Computed values

Task: estimate the r2SCAN meta-GGA result for K in an interstitial position in Be3ZnO4 (space group I-42m).
Answer: change in total magnetization of the cell upon insertion of one K atom 0.00 Bohr magnetons